Simulation summary

At the PET-OMat-S (machine-learned potential) level, orthorhombic InAlPAs [#25] shows an atomic volume of 24.8 Å^3/atom.
According to revTPSS, orthorhombic CsPbClI<sub>2</sub> [#47] has an atomic volume of 44.4 Å^3/atom.
At the GGA-PBE level, orthorhombic Cu<sub>3</sub>SiTe [#47] shows an atomic volume of 18.0 Å^3/atom.
According to PBE+D3(BJ), hexagonal SbNbSe<sub>2</sub>Te<sub>2</sub> [#187] has an atomic volume of 24.3 Å^3/atom.